{"compound": "methylated amorphous SiO2 (a model of SiOCH), with 2.8 Si-CH3 and 1.4 OH per nm², carrying the product of Ru(chd)(CO)3 → Ru(chd)(CO)2* + CO", "system": "H2 adsorbed, cell footprint 1.45 nm²", "method": "HSE06-D3(BJ)//r2SCAN+rVV10", "remark": "not checked against measurements; one patch of a glass that a learned potential made; the slab may have a lower form", "molecular adsorption energy (negative if bound) [eV]": -0.10}